DFT results

crystal  space group  system  theory  m_loc(C), q = +1, PAW-sphere projection [μB]  m_loc(C), q = -1, PAW-sphere projection [μB]  m_loc(C), q = -3, PAW-sphere projection [μB]
magnesium cadmium telluride (Mg3CdTe4)  P-43m  C dopant on a Mg site, ordered alloy  r2SCAN+rVV10  0.14  0.39  0.38